Simulation summary

(11$\bar{2}$0) Mo$_3$Ru$_2$Ni surface (space group P$\bar{6}$m2, hexagonal), 6.8 Å film by HSE → electronic density of states near the Fermi level (within about 0.2 eV) 0.582 states/eV per atom
In3GaP2As2 (space group R3m), N substituting for P (site 4 of 4), 1 in 12 by HSE → calculated widest gap in the density of states around E$_F$ 0.370 eV, calculated HOMO-LUMO gap 0.370 eV
(110) Sc$_4$TiN$_5$ surface (space group I4/mmm, tetragonal), 8.8 Å film by GGA-PBEsol (remark: doubtful) → work function Φ 2.79 eV
WV$_2$O$_6$ (space group P4$_2$/mnm, tetragonal), Mg-on-W substitution (Mg$_{\mathrm{W}}$), 1 in 4 by r²SCAN → electronic density of states near the Fermi level (within about 0.4 eV) 0.331 states/eV per atom, electron spin polarization in an energy window around E$_F$ 99.00 %, total spin moment m$_s$ of the cell 12 μ_B, highest spin magnetic moment among all atomic sites 1.482 μ_B